N adatom on free-standing monolayer h-BN / dielectric-dependent range-separated hybrid r2SCAN / highest stable charge: 1 e / lowest stable charge: -1 e